We ran AM05 on Al2ScSi2 (space group P-3m1, no. 164) and found that its average volume per atom is 18.1 Å³ per atom.
We ran r²SCAN on AuCu3 (space group P63/mmc) and found that its density is 12.36 g/cm^3, its avg. NN distance rNN is 2.576 angstrom, its lattice parameter a is 5.294 angstrom, its unit-cell edge length c is 4.291 angstrom and its ⟨dNN⟩ (Au site, 12-fold coordination) is 2.657 angstrom.